Relaxed structures from a DFT study of interstitial Ar in HfZrO4 (P-1)

They can include metastable forms and reference structures, such as a clean host or a free molecule. Learned potentials proposed many of the starting structures, and made any amorphous part.

A periodic cell (ArHf12O48Zr12, charge +2), relaxed in r2SCAN with forces of up to 0.45 eV/Å left:
73
Lattice="-6.0065 5.1987 -5.2178 -6.0416 -5.2094 -5.2139 -3.3502 0.0228 10.493" pbc="T T T"
O -8.463 -0.766 -6.961
Zr -10.217 0.254 -6.758
Hf -7.392 -2.301 -6.263
Hf -7.295 2.814 -6.294
O -9.033 1.792 -6.048
O -10.918 -1.254 -5.283
O -6.364 -3.864 -5.105
O -11.319 1.31 -5.124
O -6.176 1.326 -5.118
O -8.119 -1.694 -4.369
O -8.023 3.461 -4.404
Hf -9.802 -2.799 -4.077
Hf -9.745 2.438 -4.125
Zr -6.863 -0.187 -3.686
Zr -11.903 -0.089 -3.716
O -8.618 0.901 -3.387
O -5.298 -1.353 -2.703
O -5.235 3.844 -2.723
O -10.5 -1.339 -2.6
O -5.81 -3.841 -2.502
O -10.94 1.364 -2.473
O -5.77 1.36 -2.501
O -2.436 -0.815 -1.759
O -7.551 4.281 -1.81
O -7.581 -0.853 -1.749
Zr -9.271 0.248 -1.455
Zr -4.189 0.223 -1.496
Hf -6.42 -2.374 -1.077
Hf -6.334 2.791 -1.133
Ar -12.465 -0.374 -0.96
O -3.071 1.82 -0.807
O -8.131 -3.478 -0.744
O -8.081 1.765 -0.729
O -4.853 -1.244 -0.096
O -9.918 -1.304 -0.03
O -10.443 1.272 0.153
O -5.354 1.327 0.162
O -7.39 3.84 0.55
O -7.114 -1.784 0.878
O -12.147 -1.915 1.037
Hf -8.901 2.4 1.135
Hf -8.826 -2.782 1.158
Zr -5.988 -0.191 1.547
Zr -0.843 -0.204 1.519
Zr -11.065 -0.216 1.617
O -12.876 0.84 1.773
O -7.781 0.794 1.784
O -2.575 0.878 1.803
O -6.961 3.321 1.907
O -7.716 -4.337 1.973
O -4.399 -1.363 2.522
O -9.558 3.916 2.536
O -9.492 -1.323 2.602
O -10.184 -3.742 2.733
O -4.825 1.306 2.773
O -10.016 1.408 2.769
O -6.658 -0.763 3.525
Zr -8.813 -4.811 3.725
Zr -3.235 0.147 3.725
Zr -8.428 0.261 3.755
Hf -5.588 -2.357 4.155
Hf -5.315 2.571 4.285
O -7.448 -3.303 4.399
O -7.208 1.903 4.395
O -4.022 -1.311 5.124
O -9.059 4.027 5.145
O -9.138 -1.206 5.197
O -4.349 1.212 5.388
O -6.301 -1.795 6.092
Hf -8.05 -2.78 6.353
Hf -7.941 2.427 6.367
Zr -5.168 -0.258 6.757
O -6.895 0.806 7.005

A periodic cell (ArHf12O48Zr12, charge +1, atomic moments summing to 0.9 μB), relaxed in r2SCAN with forces of up to 0.19 eV/Å left:
73
Lattice="-6.0065 5.1987 -5.2178 -6.0416 -5.2094 -5.2139 -3.3502 0.0228 10.493" pbc="T T T"
Ar -9.133 -1.966 -7.554
Zr -10.299 0.31 -6.636
Hf -7.169 -2.536 -6.123
O -9.135 1.839 -6.078
O -8.076 -0.554 -5.779
O -10.885 -1.309 -5.394
O -6.227 1.284 -5.207
O -6.157 -3.971 -5.063
O -11.399 1.287 -5.109
O -8.11 3.474 -4.471
O -8.002 -1.986 -4.235
Hf -9.83 2.43 -4.144
Zr -6.949 -0.212 -3.833
Zr -12.043 -0.239 -3.744
O -8.649 0.899 -3.483
O -10.45 -1.375 -2.773
O -5.315 -1.372 -2.763
O -5.429 3.851 -2.822
O -5.797 1.349 -2.583
O -5.799 -3.852 -2.466
O -10.951 1.352 -2.519
O -12.789 -0.941 -1.924
O -2.518 -0.907 -1.895
O -7.619 -0.845 -1.857
O -7.654 4.312 -1.803
Zr -9.333 0.225 -1.588
Zr -4.247 0.18 -1.573
Zr -14.439 0.183 -1.512
Hf -6.463 2.8 -1.166
Hf -6.504 -2.358 -1.128
O -8.198 -3.461 -0.784
O -8.167 1.743 -0.85
O -2.904 1.484 -0.637
O -9.999 -1.27 -0.165
O -4.933 -1.278 -0.138
O -10.452 1.293 0.054
O -5.38 1.275 0.052
O -12.43 -1.565 0.556
O -7.184 3.464 0.744
O -7.265 -1.711 0.773
Hf -8.946 -2.815 1.096
Hf -3.83 2.29 1.091
Hf -8.891 2.423 1.052
Zr -11.079 -0.13 1.337
Zr -6.055 -0.224 1.484
Zr -0.93 -0.244 1.493
O -7.75 -4.3 1.794
O -7.796 0.864 1.773
O -2.615 0.88 1.879
O -12.799 0.789 1.968
O -9.76 -1.327 2.527
O -4.467 -1.339 2.474
O -9.54 3.851 2.471
O -4.956 1.326 2.688
O -10.109 1.354 2.686
O -10.022 -3.851 2.797
O -6.81 -0.935 3.381
Zr -8.511 0.207 3.679
Zr -3.342 0.229 3.721
Hf -5.585 -2.38 4.104
Hf -10.707 2.84 4.1
Hf -5.549 2.828 4.072
O -7.264 1.704 4.369
O -7.213 -3.559 4.499
O -4.012 -1.273 5.086
O -9.157 3.922 5.059
O -8.975 -1.349 5.155
O -4.481 1.318 5.352
O -6.26 -1.784 6.045
Hf -8.064 2.394 6.193
Hf -7.953 -2.83 6.405
Zr -5.128 -0.21 6.73
O -6.856 0.892 6.981

A periodic cell (ArHf12O48Zr12), relaxed in r2SCAN with forces of up to 0.15 eV/Å left:
73
Lattice="-6.0065 5.1987 -5.2178 -6.0416 -5.2094 -5.2139 -3.3502 0.0228 10.493" pbc="T T T"
O -8.507 -0.824 -7.029
Zr -10.241 0.196 -6.69
Hf -7.419 -2.402 -6.348
Hf -7.344 2.756 -6.29
O -9.089 1.741 -6.009
O -10.965 -1.289 -5.298
O -6.244 1.201 -5.16
O -6.324 -3.95 -5.086
O -11.393 1.24 -5.055
O -8.177 -1.697 -4.503
O -7.889 3.136 -4.277
Hf -9.846 -2.777 -4.111
Hf -9.808 2.296 -4.084
Zr -6.952 -0.263 -3.747
Zr -12.097 -0.232 -3.666
Zr -6.798 4.984 -3.583
O -8.732 0.748 -3.423
O -8.389 -3.856 -3.013
O -5.386 -1.374 -2.786
O -10.515 -1.387 -2.71
O -5.295 3.829 -2.693
O -5.778 -3.89 -2.454
O -5.895 1.347 -2.545
O -10.97 1.325 -2.45
O -7.694 -0.947 -1.811
O -2.558 -0.949 -1.842
O -7.669 4.301 -1.808
O -12.799 -0.899 -1.74
Zr -4.348 0.202 -1.635
Zr -9.393 0.179 -1.477
Zr -14.528 0.213 -1.445
Hf -6.573 -2.46 -1.086
Hf -6.482 2.789 -1.066
O -3.181 1.898 -0.977
O -8.202 1.713 -0.799
O -8.152 -3.621 -0.541
O -5.086 -1.354 -0.192
O -10.065 -1.316 -0.095
O -10.518 1.267 0.145
O -5.426 1.273 0.087
Ar -3.128 -0.086 0.522
O -7.324 -1.733 0.829
O -7.251 3.469 0.808
O -12.379 -1.772 0.851
Hf -8.959 2.381 1.112
Hf -8.996 -2.849 1.176
Zr -6.094 -0.263 1.494
Zr -11.193 -0.221 1.536
O -12.91 0.866 1.825
O -7.782 0.874 1.809
O -7.786 -4.315 1.914
O -9.611 -1.36 2.534
O -4.456 -1.387 2.478
O -9.567 3.838 2.543
O -4.917 1.317 2.71
O -10.13 -3.873 2.781
O -10.084 1.353 2.753
O -6.765 -0.895 3.435
Zr -8.502 0.194 3.722
Zr -3.351 0.283 3.759
Hf -5.589 -2.391 4.147
Hf -5.596 2.792 4.152
O -7.311 1.735 4.429
O -7.319 -3.47 4.461
O -9.164 -1.306 5.125
O -4.03 -1.287 5.135
O -9.124 3.933 5.176
O -4.52 1.272 5.364
O -6.353 -1.746 6.037
Hf -8.064 -2.811 6.334
Hf -8.066 2.383 6.322
Zr -5.158 -0.254 6.776
O -6.92 0.838 7.002

A periodic cell (ArHf12O48Zr12, charge -1, atomic moments summing to 0.7 μB), relaxed in r2SCAN with forces of up to 0.24 eV/Å left:
73
Lattice="-6.0065 5.1987 -5.2178 -6.0416 -5.2094 -5.2139 -3.3502 0.0228 10.493" pbc="T T T"
O -8.564 -0.878 -7.018
Zr -10.257 0.227 -6.721
Hf -7.362 -2.355 -6.288
Hf -7.324 2.81 -6.29
O -9.077 1.777 -6.032
O -10.942 -1.258 -5.33
O -6.295 -3.896 -5.074
O -11.39 1.321 -5.085
O -6.303 1.308 -5.094
O -8.146 -1.7 -4.424
O -8.101 3.474 -4.379
Hf -9.858 -2.801 -4.112
Hf -9.816 2.429 -4.112
Zr -12.063 -0.171 -3.706
Zr -6.918 -0.206 -3.724
O -8.663 0.894 -3.441
O -10.494 -1.324 -2.735
O -5.313 -1.32 -2.715
O -5.341 3.853 -2.721
O -5.835 -3.834 -2.487
O -10.941 1.389 -2.477
O -5.85 1.367 -2.489
O -7.664 -0.875 -1.866
O -12.708 -0.713 -1.753
O -7.625 4.359 -1.758
O -2.482 -0.832 -1.73
Zr -9.365 0.236 -1.512
Zr -4.239 0.275 -1.503
Zr -14.507 0.265 -1.417
Hf -6.451 -2.344 -1.125
Hf -6.464 2.829 -1.074
O -8.129 -3.46 -0.806
O -8.187 1.771 -0.805
O -3.039 1.762 -0.767
O -4.886 -1.253 -0.09
O -10.068 -1.246 -0.132
O -10.492 1.275 0.115
O -5.373 1.308 0.121
O -7.287 -1.604 0.597
O -12.362 -1.753 0.826
O -7.207 3.487 0.848
Hf -8.883 -2.748 1.121
Hf -8.944 2.409 1.112
Zr -6.076 -0.262 1.521
Zr -11.193 -0.198 1.526
Zr -0.913 -0.178 1.531
O -7.789 0.868 1.746
O -7.759 -4.258 1.849
O -12.949 0.808 1.848
O -2.65 0.912 1.825
O -9.67 -1.337 2.478
O -4.459 -1.299 2.551
O -9.515 3.871 2.582
O -10.139 1.403 2.709
O -10.057 -3.828 2.845
O -4.973 1.399 2.782
O -7.01 -1.395 3.06
Zr -8.568 0.219 3.642
Zr -3.327 0.27 3.765
Hf -5.642 2.928 4.115
Hf -5.602 -2.425 4.157
O -7.58 2.144 4.274
O -7.276 -3.517 4.561
Ar -6.314 0.151 4.758
O -9.118 -1.302 5.184
O -3.997 -1.262 5.163
O -9.175 4.025 5.21
O -4.306 1.341 5.455
O -6.235 -1.881 6.228
Hf -8.077 2.463 6.332
Hf -8.033 -2.791 6.397
Zr -5.057 -0.189 6.914
O -6.845 0.976 7.131

A periodic cell (ArHf12O48Zr12, charge -2), relaxed in r2SCAN with forces of up to 0.10 eV/Å left:
73
Lattice="-6.0065 5.1987 -5.2178 -6.0416 -5.2094 -5.2139 -3.3502 0.0228 10.493" pbc="T T T"
O -8.478 -0.872 -6.947
Zr -10.219 0.21 -6.713
Hf -7.328 -2.415 -6.247
O -9.025 1.718 -5.998
O -10.911 -1.304 -5.262
O -6.246 -3.928 -5.079
O -11.335 1.276 -5.069
O -6.277 1.288 -5.082
O -8.081 3.493 -4.47
O -8.112 -1.735 -4.352
Hf -9.764 2.406 -4.117
Hf -9.79 -2.83 -4.034
Zr -12.019 -0.155 -3.664
Zr -6.881 -0.223 -3.673
O -8.613 0.899 -3.371
O -5.303 -1.367 -2.677
O -5.285 3.832 -2.679
O -10.413 -1.333 -2.641
O -5.845 -3.866 -2.451
O -10.922 1.404 -2.479
O -5.793 1.338 -2.448
O -7.681 4.188 -1.995
O -2.481 -0.897 -1.778
O -7.618 -0.882 -1.734
O -12.601 -0.65 -1.524
Zr -9.364 0.237 -1.466
Zr -4.21 0.224 -1.462
Zr -14.435 0.24 -1.402
Hf -6.454 -2.405 -1.06
Hf -6.452 2.886 -1.071
Hf -11.521 -2.386 -0.848
O -8.132 1.748 -0.758
O -8.132 -3.518 -0.729
O -3.036 1.732 -0.741
O -4.891 -1.278 -0.088
O -9.938 -1.268 0.007
O -10.525 1.301 0.099
O -5.382 1.292 0.214
O -7.419 3.95 0.463
O -7.152 -1.838 0.856
O -12.309 -1.776 0.964
Hf -9.022 2.399 1.065
Hf -8.92 -2.831 1.211
Zr -6.077 -0.279 1.536
Zr -0.844 -0.244 1.493
Zr -11.067 -0.208 1.648
O -8.065 0.56 1.632
O -12.931 0.827 1.836
O -2.537 0.895 1.823
O -7.713 -4.263 1.946
Ar -6.8 2.512 2.26
O -4.441 -1.34 2.499
O -9.459 3.924 2.551
O -9.52 -1.461 2.661
O -10.286 1.441 2.656
O -10.086 -3.873 2.835
O -4.738 1.333 2.877
O -6.74 -0.797 3.446
Zr -8.566 0.257 3.693
Zr -3.255 0.187 3.765
Hf -5.613 -2.341 4.149
Hf -10.626 2.818 4.178
O -7.347 -3.335 4.468
O -7.171 1.678 4.62
O -4.073 -1.274 5.128
O -9.156 -1.248 5.226
O -9.053 3.925 5.181
O -4.399 1.292 5.471
O -6.343 -1.713 6.082
Hf -8.025 -2.788 6.394
Hf -7.988 2.361 6.387
Zr -5.104 -0.231 6.833
O -6.836 0.874 7.155

A periodic cell (ArHf12O48Zr12, charge +2), relaxed in r2SCAN with forces of up to 0.30 eV/Å left:
73
Lattice="-6.0065 5.1987 -5.2178 -6.0416 -5.2094 -5.2139 -3.3502 0.0228 10.493" pbc="T T T"
Ar -9.121 -1.87 -7.495
Zr -10.419 0.329 -6.695
O -9.089 1.701 -6.054
O -8.122 -0.754 -5.453
O -10.92 -1.299 -5.409
O -6.214 1.28 -5.202
O -6.152 -3.979 -5.074
O -11.422 1.302 -5.118
O -8.147 3.501 -4.515
O -8.088 -1.803 -4.38
Hf -9.82 2.396 -4.153
Zr -12.048 -0.238 -3.748
Zr -6.841 -0.142 -3.744
O -8.583 0.942 -3.431
O -10.449 -1.388 -2.784
O -5.295 -1.352 -2.754
O -5.44 3.881 -2.835
O -5.777 1.361 -2.573
O -5.842 -3.818 -2.49
O -10.938 1.337 -2.533
O -12.785 -0.968 -1.933
O -7.635 -0.883 -1.881
O -2.53 -0.946 -1.913
O -7.683 4.299 -1.851
Zr -9.335 0.226 -1.591
Zr -4.204 0.183 -1.561
Zr -14.414 0.151 -1.513
Hf -6.488 2.812 -1.169
Hf -6.512 -2.345 -1.107
O -8.185 -3.485 -0.759
O -8.151 1.714 -0.828
O -2.875 1.504 -0.635
O -10 -1.27 -0.159
O -4.927 -1.285 -0.141
O -10.454 1.299 0.049
O -5.378 1.27 0.05
O -12.428 -1.561 0.567
O -7.2 3.478 0.724
O -7.284 -1.695 0.765
Hf -8.941 -2.826 1.091
Hf -3.902 2.284 1.079
Hf -8.891 2.415 1.053
Zr -11.087 -0.119 1.331
Zr -6.055 -0.243 1.485
Zr -0.965 -0.247 1.46
O -7.738 -4.299 1.806
O -7.78 0.877 1.792
O -2.571 1.006 1.887
O -12.817 0.814 1.955
O -9.781 -1.339 2.549
O -4.458 -1.345 2.461
O -9.547 3.834 2.468
O -10.111 1.327 2.692
O -4.961 1.315 2.681
O -10.009 -3.884 2.785
O -6.813 -0.951 3.367
Zr -8.489 0.207 3.683
Zr -3.347 0.239 3.711
Hf -5.571 -2.381 4.088
Hf -10.713 2.813 4.094
Hf -5.538 2.82 4.081
Hf -10.465 -2.58 4.305
O -7.245 1.691 4.389
O -7.211 -3.561 4.489
O -4.006 -1.27 5.074
O -9.165 3.906 5.053
O -8.997 -1.355 5.161
O -4.477 1.316 5.344
O -6.27 -1.759 6.014
Hf -8.039 2.413 6.192
Hf -7.941 -2.814 6.38
Zr -5.122 -0.219 6.717
O -6.825 0.934 7.018

A periodic cell (ArHf12O48Zr12), relaxed in r2SCAN with forces of up to 0.16 eV/Å left:
73
Lattice="-6.0065 5.1987 -5.2178 -6.0416 -5.2094 -5.2139 -3.3502 0.0228 10.493" pbc="T T T"
O -8.559 -0.943 -7.016
Zr -10.255 0.185 -6.682
Hf -7.439 -2.458 -6.293
Hf -7.343 2.792 -6.269
O -9.065 1.719 -6
O -10.926 -1.311 -5.299
O -11.38 1.271 -5.058
O -6.294 1.281 -5.113
O -6.242 -3.954 -5.04
O -8.186 -1.729 -4.377
O -8.114 3.475 -4.395
Hf -9.821 2.387 -4.089
Hf -9.858 -2.844 -4.029
Zr -6.957 -0.258 -3.71
Zr -12.056 -0.218 -3.668
O -8.646 0.875 -3.395
O -10.473 -1.357 -2.669
O -5.319 -1.383 -2.725
O -5.335 3.827 -2.701
O -5.781 1.322 -2.495
O -5.826 -3.869 -2.436
O -10.944 1.36 -2.45
O -7.629 -0.89 -1.767
O -2.526 -0.892 -1.795
O -12.716 -0.794 -1.737
O -7.617 4.319 -1.727
Zr -9.367 0.198 -1.479
Zr -14.451 0.225 -1.403
Zr -4.215 0.287 -1.445
Hf -6.452 -2.388 -1.056
Hf -6.461 2.796 -1.051
O -8.176 1.741 -0.776
O -8.185 -3.463 -0.741
O -2.968 1.583 -0.526
O -10.026 -1.303 -0.076
O -4.895 -1.281 -0.068
O -10.46 1.23 0.132
O -5.382 1.278 0.158
O -12.391 -1.669 0.784
O -7.213 -1.75 0.838
O -7.193 3.435 0.865
Hf -8.927 -2.811 1.132
Hf -8.929 2.387 1.12
Zr -11.167 -0.236 1.542
Zr -6.02 -0.251 1.57
Zr -0.911 -0.215 1.56
O -7.769 -4.335 1.836
O -7.787 0.831 1.789
O -12.939 0.783 1.866
O -2.603 0.902 1.927
O -9.602 -1.35 2.504
O -4.422 -1.353 2.559
O -9.509 3.855 2.596
O -10.106 1.373 2.745
O -9.989 -3.865 2.834
O -4.952 1.339 2.785
O -6.77 -0.919 3.451
Zr -8.562 0.225 3.649
Zr -3.342 0.228 3.782
Hf -5.547 -2.412 4.214
Hf -5.591 2.829 4.154
O -7.397 1.926 4.302
O -7.291 -3.427 4.498
O -9.298 -1.327 5.093
O -3.972 -1.262 5.191
O -9.136 3.948 5.202
O -4.502 1.283 5.414
Ar -7.351 -0.047 5.811
O -6.092 -2.016 6.232
Hf -8.012 -2.872 6.421
Hf -8.019 2.463 6.39
Zr -5.007 -0.196 6.921
O -6.563 1.381 7.492

A periodic cell (ArHf24O96Zr24), relaxed in r2SCAN:
145
Lattice="4.2063 -10.4216 -5.2528 -4.2767 -10.3946 5.2606 -6.9153 -0.0147 -10.4522" pbc="T T T"
Zr -3.589 -10.669 -14.172
O -2.525 -9.055 -12.979
O -4.324 -11.32 -12.261
O -4.295 -6.106 -12.271
Zr -0.943 -10.247 -12.014
Hf -3.157 -12.834 -11.555
Hf -3.127 -7.613 -11.56
O -4.847 -8.694 -11.264
O -4.846 -13.941 -11.244
O -6.823 -16.937 -10.595
O -6.704 -11.712 -10.562
O -1.585 -11.716 -10.593
O -6.685 -6.504 -10.587
O -6.665 -1.297 -10.557
O -2.053 -9.157 -10.364
O -4.218 -16.87 -10.064
O -3.912 -12.155 -9.668
O -3.882 -6.965 -9.657
Hf -5.761 -18.415 -9.472
Hf -5.627 -13.24 -9.351
Hf -0.477 -8.062 -9.378
Hf -5.602 -8.04 -9.37
Hf -5.593 -2.857 -9.362
Zr -2.742 -15.771 -8.955
Zr -7.82 -5.446 -8.987
Zr -7.865 -15.848 -8.925
Zr -7.821 -10.642 -8.918
Zr -2.723 -10.644 -8.949
Zr -2.685 -5.455 -8.946
O 0.704 -9.558 -8.657
O -4.431 -4.373 -8.657
O -4.411 -14.658 -8.568
O -4.444 -9.542 -8.649
O -6.242 -16.971 -7.971
O -1.127 -11.76 -7.978
O -6.236 -6.562 -7.955
O -1.108 -6.58 -7.968
O -6.248 -11.774 -7.946
O -6.256 -1.433 -7.926
O -6.763 -14.27 -7.712
O -1.616 -14.232 -7.749
O -6.743 -9.054 -7.711
O -1.615 -9.064 -7.744
O -6.733 -3.9 -7.71
O -8.646 -6.225 -7.259
O -8.547 -11.302 -6.984
O -3.428 -11.271 -7.018
O 1.708 -11.303 -7.042
O -3.414 -6.102 -7.02
O -3.324 -16.298 -6.822
Zr -0.037 -10.21 -6.762
Zr -5.14 -15.379 -6.693
Zr -5.173 -10.18 -6.72
Zr -5.13 -5.002 -6.736
Hf -7.386 -12.834 -6.307
Hf -2.272 -12.794 -6.315
Hf -2.239 -7.611 -6.317
Hf -7.405 -7.517 -6.348
Hf -2.205 -18.005 -6.19
O 1.144 -8.683 -6.055
O -3.971 -19.141 -5.967
O -9.112 -13.892 -6.014
O -4.015 -13.797 -6.014
O -9.068 -8.679 -5.97
O -3.973 -8.673 -6.016
O -3.948 -3.464 -6.041
O -0.685 -11.703 -5.355
O -0.678 -6.492 -5.352
O -5.826 -16.917 -5.328
O -0.67 -16.891 -5.317
O -5.84 -11.694 -5.324
O -5.854 -6.507 -5.304
O -6.291 -14.359 -5.09
O -1.17 -14.338 -5.121
O -6.3 -9.14 -5.055
O -1.156 -9.144 -5.127
O -6.256 -3.928 -5.092
O -1.132 -3.926 -5.124
O -8.102 -12.263 -4.378
O -3 -12.158 -4.404
O 2.129 -12.157 -4.446
O 2.119 -6.962 -4.436
O -2.991 -6.949 -4.422
O -2.971 -1.736 -4.425
O -2.998 -17.397 -4.349
Hf 0.414 -13.242 -4.154
Hf -4.727 -13.221 -4.116
Hf -4.676 -8.048 -4.095
Hf 0.419 -8.038 -4.148
Hf -4.684 -2.8 -4.131
Zr -1.826 -15.823 -3.695
Zr -6.995 -10.705 -3.714
Zr -1.788 -10.654 -3.711
Zr -1.798 -5.429 -3.717
O -8.926 -9.838 -3.547
O -3.569 -14.743 -3.425
O 1.59 -14.721 -3.44
O 1.595 -9.553 -3.448
O -3.486 -9.546 -3.426
O -3.524 -4.322 -3.436
Ar -7.673 -7.858 -3.078
O -0.269 -16.987 -2.737
O -5.373 -11.782 -2.708
O -0.203 -11.793 -2.731
O -0.217 -6.569 -2.745
O -5.328 -6.541 -2.702
O -0.735 -19.479 -2.477
O -5.878 -14.266 -2.471
O -0.709 -14.293 -2.48
O -0.703 -9.07 -2.505
O -0.696 -3.852 -2.512
O -5.695 -9.09 -2.395
O -2.57 -16.472 -1.781
O -7.667 -11.27 -1.771
O -2.501 -11.319 -1.798
O -2.527 -6.087 -1.815
Zr -4.296 -15.385 -1.498
Zr 0.894 -15.432 -1.519
Zr -4.218 -10.211 -1.483
Zr 0.872 -10.196 -1.522
Zr -4.259 -4.979 -1.521
Zr 0.888 -4.988 -1.54
Hf -1.44 -18.006 -1.116
Hf -6.495 -12.792 -1.061
Hf -1.345 -12.821 -1.076
Hf -1.35 -7.597 -1.108
Hf -1.327 -2.391 -1.086
O -3.082 -13.874 -0.788
O -3.044 -8.697 -0.777
O -3.041 -3.472 -0.803
O -4.925 -11.683 -0.081
O -0.332 -19.534 0.105
O -0.256 -14.352 0.132
O -0.253 -9.134 0.117
O -0.234 -3.917 0.093
O -5.359 -9.109 0.192
O -2.111 -6.92 0.729
O -2.111 -12.141 0.824
Hf -3.834 -13.213 1.106
Hf -3.785 -8.013 1.13
Zr -6.048 -10.619 1.567
O -2.669 -14.732 1.809
O -2.619 -9.51 1.848
O -4.456 -11.755 2.535
Zr -3.357 -10.189 3.749

A periodic cell (ArHf24O96Zr24, charge +2), relaxed in r2SCAN with forces of up to 0.13 eV/Å left:
145
Lattice="4.2063 -10.4216 -5.2528 -4.2767 -10.3946 5.2606 -6.9153 -0.0147 -10.4522" pbc="T T T"
Zr -3.676 -10.736 -14.151
O -2.631 -9.118 -12.969
O -4.298 -6.079 -12.256
O -4.346 -11.299 -12.222
Zr -0.935 -10.211 -11.991
Hf -3.177 -12.823 -11.544
Hf -3.155 -7.602 -11.538
O -4.942 -13.813 -11.292
O -4.881 -8.669 -11.27
O -4.151 -16.341 -11.212
O -6.784 -16.969 -10.56
O -1.585 -11.681 -10.576
O -6.69 -6.489 -10.571
O -6.679 -1.304 -10.557
O -6.721 -11.712 -10.542
O -2.053 -9.131 -10.37
O -3.896 -6.955 -9.65
O -3.877 -12.214 -9.603
Hf -6.008 -18.598 -9.364
Hf -5.622 -13.247 -9.37
Hf -5.602 -8.039 -9.385
Hf -0.484 -8.024 -9.387
Hf -5.594 -2.825 -9.366
Zr -2.701 -10.63 -8.951
Zr -7.795 -5.405 -9
Zr -7.878 -15.846 -8.915
Zr -7.841 -10.657 -8.927
Zr -2.705 -5.428 -8.941
Zr -2.535 -15.563 -8.822
O -4.439 -14.875 -8.718
O -4.445 -9.561 -8.675
O 0.679 -9.554 -8.701
O -4.464 -4.362 -8.649
O -6.28 -17.044 -7.955
O -1.115 -11.745 -7.961
O -1.132 -6.563 -7.971
O -6.252 -11.787 -7.944
O -6.295 -6.576 -7.92
O -6.264 -1.417 -7.922
O -6.723 -14.282 -7.724
O -1.578 -14.185 -7.709
O -6.724 -9.083 -7.746
O -1.624 -9.049 -7.747
O -6.775 -3.905 -7.692
O -8.807 -6.465 -7.285
O -8.544 -11.273 -6.981
O 1.705 -11.28 -7.037
O -3.396 -11.24 -7
O -3.442 -6.087 -7.016
O -3.306 -16.291 -6.831
Zr -0.043 -10.192 -6.765
Zr -5.147 -15.394 -6.701
Zr -5.135 -10.224 -6.738
Zr -5.149 -4.986 -6.721
Hf -7.288 -7.719 -6.357
Hf -7.385 -12.823 -6.302
Hf -2.264 -12.755 -6.27
Hf -2.254 -7.598 -6.322
Hf -2.245 -17.981 -6.25
O -4.025 -19.016 -6.084
O -4.025 -13.787 -6.068
O 1.114 -8.645 -6.077
O -9.115 -13.871 -6.018
O -4.011 -8.643 -6.03
O -3.94 -3.446 -6.045
O -9.089 -8.649 -5.845
O -0.694 -6.476 -5.352
O -5.846 -16.879 -5.325
O -0.68 -16.882 -5.31
O -5.843 -11.677 -5.319
O -0.683 -11.683 -5.324
O -5.893 -6.493 -5.243
O -6.306 -14.334 -5.099
O -1.175 -14.326 -5.108
O -6.323 -9.133 -5.107
O -1.183 -9.13 -5.123
O -6.219 -3.86 -5.09
O -1.151 -3.912 -5.128
O -3.009 -17.396 -4.358
O -8.133 -12.198 -4.379
O 2.107 -12.206 -4.424
O -3.018 -12.141 -4.398
O 2.138 -6.987 -4.424
O -3.005 -6.934 -4.413
O -2.938 -1.714 -4.427
Hf -4.75 -13.204 -4.128
Hf 0.384 -13.248 -4.119
Hf -4.692 -8.006 -4.109
Hf 0.397 -8.027 -4.149
Hf -4.625 -2.732 -4.144
Zr -1.862 -15.815 -3.71
Zr -6.996 -10.659 -3.684
Zr -1.811 -10.621 -3.692
Zr -1.801 -5.413 -3.719
Ar -7.882 -7.408 -3.591
O 1.533 -9.578 -3.455
O 1.582 -14.754 -3.392
O -3.6 -14.736 -3.447
O -8.869 -9.676 -3.446
O -3.551 -9.528 -3.419
O -3.547 -4.319 -3.423
O -0.308 -16.944 -2.728
O -0.243 -11.775 -2.712
O -5.388 -11.749 -2.713
O -0.219 -6.558 -2.741
O -5.321 -6.52 -2.674
O -0.739 -19.44 -2.496
O -0.748 -14.261 -2.478
O -5.894 -14.239 -2.484
O -5.864 -9.022 -2.477
O -0.739 -9.049 -2.497
O -0.708 -3.828 -2.513
O -2.59 -16.445 -1.774
O -2.54 -11.267 -1.772
O -7.677 -11.248 -1.753
O -2.502 -6.064 -1.786
Zr -4.317 -15.368 -1.502
Zr 0.81 -15.391 -1.499
Zr -4.271 -10.164 -1.501
Zr 0.838 -10.19 -1.513
Zr -4.196 -4.981 -1.463
Zr 0.881 -4.973 -1.546
Hf -1.466 -17.978 -1.126
Hf -6.489 -12.774 -1.072
Hf -1.387 -12.791 -1.073
Hf -1.351 -7.595 -1.088
Hf -1.332 -2.373 -1.094
O -3.114 -13.849 -0.8
O -3.075 -8.652 -0.777
O -3.037 -3.466 -0.769
O -4.922 -11.656 -0.088
O -0.447 -19.618 0.085
O -0.293 -14.363 0.124
O -5.389 -9.092 0.147
O -0.274 -9.128 0.118
O -0.241 -3.918 0.096
O -2.128 -12.142 0.834
O -2.109 -6.901 0.796
Hf -3.855 -13.201 1.103
Hf -3.816 -7.983 1.126
Zr -6.041 -10.58 1.561
O -2.682 -14.733 1.798
O -2.619 -9.482 1.864
O -4.457 -11.726 2.535
Zr -3.355 -10.18 3.732
